Computed values

Task: estimate the r2SCAN result for AlZr6N8 (space group Fm-3m).
Answer: contrast of the reflectance between polarisations at 555 nm 0 points

Task: estimate the HSE06 result for CeHfO4 (space group I41/a).
Answer: calculated least direct gap 3.59 eV

Q: What does r2SCAN+rVV10 with the gap of HSE06, with independent particles give for In2Te3Se2 (space group C2/m)?
A: The highest principal refractive index at 1550 nm is 3.74.

Q: What does the bands' velocities (r2SCAN, with PBEsol's spin-orbit correction) give for ReTcB4 (space group Pmm2)?
A: The plasma energy in r2SCAN, with any correction for spin-orbit coupling is 5.62 eV.

Q: What does r2SCAN, for the best-conducting or the mean polarisation give for La4NdO3 (space group P63/mmc) (remark: above a zero of ε1 at 0.20 eV that is too damped to count)?
A: The energy of the lowest plasmon for the best-conducting or the mean polarisation is 12.68 eV.

Task: estimate the r2SCAN result for Pt2ThS4 (space group I41/a).
Answer: bulk modulus 110 GPa

Q: What does r2SCANh give for Ti7SiO16 (space group R32)?
A: The volume is 9.5 Å³ per atom.

Task: estimate the r2SCAN result for LiCuS (space group F-43m).
Answer: density 4.03 g/cm³, energy above competing phases 29 meV/atom and cohesive energy 3.65 eV/atom

Q: What does vdW-DF-cx give for NbOBr2 (space group C2)?
A: The density is 4.88 g/cm³ and the energy above competing phases is -34 meV/atom.

Q: What does a calculation of effective masses (r2SCAN on HSE06's structure, without spin-orbit coupling) give for rutile-type CaBr2 (space group P42/mnm)?
A: The distance from the electrons' edge to the other spin's is 0.00 eV, the electrons' distance to the next band at their edge is 0.20 eV, the holes' least distance to the next band, among the states near their edge is 0.23 eV, the hole mass in the lightest direction is 1.72 mₑ, the hole mass in the heaviest direction is 2.28 mₑ and the distance from the holes' edge to the other spin's is 0.00 eV.

Q: What does r2SCAN with the gap of HSE06, with independent particles give for Mg5Si2N6 (space group C222)?
A: The highest principal long-wave refractive index is 2.12 and the energy of the single oscillator that stands for its dispersion is 8.0 eV.

Task: estimate the r2SCAN result for Hf3TiO8 (space group I-42m).
Answer: volume 10.9 Å³ per atom

Q: What does r2SCAN+rVV10 give for In2Ga2GeSiAs4 (space group Imm2)?
A: The energy of formation is -0.27 eV per atom.

Task: estimate the r2SCAN result for SrAcGaTiO6 (space group F-43m).
Answer: shear modulus 109 GPa and Young's modulus 274 GPa

Q: What does r2SCAN give for CsCr3S3 (space group Fmmm)?
A: The contrast of the reflectance between polarisations at 555 nm is 5 points.

Q: What does r2SCAN give for Ti6InSb (space group Pm-3)?
A: The energy of formation is -0.32 eV per atom.

Q: What does r2SCAN give for LiCaBr5 (space group Pnma)?
A: The volume is 30.9 Å³ per atom.

Task: estimate the r2SCAN+rVV10 result for HfNbRe2 (space group Fm-3m).
Answer: energy of formation -0.37 eV per atom

Q: What does r2SCAN+rVV10 give for Tm5S7(001) surface (space group C2/m)?
A: The surface energy is 0.85 J/m².

Q: What does r2SCANh give for YMg5Al9C10 (space group Cm)?
A: The volume is 11.8 Å³ per atom.

Task: estimate the HSE06 result for HgCdAsBr (space group P2/m).
Answer: calculated band gap 1.67 eV

Q: What does r2SCAN give for La6BiSe7 (space group R3)?
A: The volume is 27.9 Å³ per atom.

Task: estimate the r2SCAN+rVV10 result for Si2(CN2)N2 (space group Cc).
Answer: density 2.33 g/cm³, energy above competing phases 96 meV/atom and cohesive energy 6.03 eV/atom

Task: estimate the r2SCAN result for Hf4InGaC2 (space group R3m).
Answer: bulk modulus 143 GPa

Q: What does r2SCAN give for YTaFe2Ru2Sn2 (space group P-4m2)?
A: The net moment is 0.00 μB per atom.

Q: What does perturbation theory (r2SCAN) give for Th3Sb4 (space group I-43d) (temperature: 600, bands: hse06, carriers: holes, doping: 19)?
A: The electronic permittivity, as AMSET was given it is 26.1.

Task: estimate the r2SCAN result for Zr6C2ON2 (space group C2/m).
Answer: bulk modulus 206 GPa

Q: What does r2SCAN give for Fe2NiH (space group Immm)?
A: The volume is 9.2 Å³ per atom.

Task: estimate the r2SCAN+U result for CsNiO2 (space group P622).
Answer: largest atomic moment 0.82 μB, magnetisation 0.00 T and lead of parallel spins over the best other order -4 meV per magnetic atom

Q: What does r2SCAN give for orthorhombic Sr2Si?
A: The bulk modulus is 31 GPa.

Task: estimate the the Boltzmann equation for a metal (r2SCAN, scaled by Ziman's formula, with PBEsol's spin-orbit correction) result for HfTi2N (space group Cmmm) (spin-orbit: if heavy).
Answer: phonon-limited resistivity at 77 K by Ziman's formula in r2SCAN, with any correction for spin-orbit coupling 2.43 μΩ cm

Q: What does r2SCAN give for TiMo2 (space group I4/mmm)?
A: The density is 8.46 g/cm³, the energy above competing phases is -17 meV/atom, the cohesive energy is 5.46 eV/atom and the states at Fermi level is 0.71 per eV per atom.